First-principles data

aqueous Ti–O cleavage intermediate of Ti(OH)₂F-OTi(OH)₃ (cluster model for TiO₂) with HCl as the attacking reagent, 3 further explicit waters, etchant at 1 mol/L, its parts already together, a path on which the metal first binds the new group; at this point: with the bond whole and a new group other than water on the metal
functional: ωB97M-V/SMD//B3LYP-D4
Ti-O Wiberg bond order (bond to the leaving group): 0.48
intrinsic atomic orbital charge on the central Ti: 1.36 e
intrinsic atomic orbital charge on the leaving O: -0.80 e
Ti-Cl Wiberg bond order (new bond): 0.63

first intermediate in the aqueous cleavage of the Ti-O bond of Ti(OSiH3)2(OH)-OSiH3 (a cluster model of a silicate of Ti) by H2O2 (keeping its O-O bond), 3 further explicit waters, etchant at 1 mol/L, a path on which the metal first binds the new group; at this point: with the bond whole and a new group other than water on the metal
functional: ωB97M-V/SMD//B3LYP-D4
Ti-O Wiberg bond order (bond to the leaving group): 0.94
intrinsic atomic orbital charge on the central Ti: 1.48 e
intrinsic atomic orbital charge on the leaving O: -0.87 e

first intermediate for Ti-O bond breaking with aqueous HF₂⁻ as the etching species (TiO₂ represented by the Ti(OH)₃-OTi(OH)₃ cluster), 2 further explicit waters, etchant at 1 mol/L, a path on which the metal first binds the new group; at this point: with the bond whole and a new group other than water on the metal
functional: ωB97M-V/SMD//B3LYP-D4
Ti-O Wiberg bond order (bond to the leaving group): 0.91
intrinsic atomic orbital charge on the central Ti: 1.53 e
intrinsic atomic orbital charge on the leaving O: -0.78 e
Ti-F Wiberg bond order (new bond): 0.70

first transition state, in water, for H₂O₂ cleaving the Ti-O bond of Ti(OH)₃-OTi(OH)₃ (cluster representation of TiO₂) without breaking its own O-O bond, 3 further explicit waters, etchant at 1 mol/L, a path on which the metal first binds the new group; at this point: Ti-O forms
functional: ωB97M-V/SMD//B3LYP-D4
Ti-O Wiberg bond order (bond to the leaving group): 1.19